Calculated properties

According to r2SCAN+rVV10, glassy HfO2-La2O3-Ta2O5 (18.9 mol% La2O3 and 6.9 mol% Ta2O5, balance HfO2) (remark: a learned potential made the glass) has a density of 8.234 g/cm³, a Young's modulus of 107 GPa, a mean coordination of the cations of 6.54, a mean bond length of 2.224 Å and a formation energy of -3.68 eV/atom. At the r²SCAN level, amorphous Si49Al26B25 oxide (remark: a learned potential made the glass) shows a static dielectric constant of 4.45.